Simulation summary

When EuMnBi2 (P4/nmm) (on the lattice of CaMnBi2) is calculated with PBEsol, the net magnetic moment is 1.7 μB/atom.

We ran PBEsol on yavapaiite-type BaMoP₂O₈ (+2% uniaxial strain parallel to [001]) and found that its net magnetic moment is 0.2 μB/atom.

When tetragonal Co₃Pt₂Pd₂ (I4/mmm) is calculated with PBEsol, the net magnetic moment is 0.9 μB/atom.

We ran r2SCAN on cubic LuTlNi₆O₈ (Pm3̄) and found that its net magnetic moment is 0.4 μB/atom.

We ran PBEsol on Pr2ZnTiO6 (Fm-3m) (remark: doubtful) and found that its net magnetic moment is 0.4 μB/atom.

When a sheet of NiBr2 (-2% uniaxial strain in its plane, at right angles to a shortest lattice vector) is calculated with PBE, the net magnetic moment is 0.7 μB/atom.

When cubic CoPdZnIn (F4̄3m) (4 GPa) is calculated with r2SCAN+rVV10, the net magnetic moment is 0.5 μB/atom.

When monoclinic Mn₃FeP₄ (Pm) is calculated with MS2, the net magnetic moment is 0.6 μB/atom.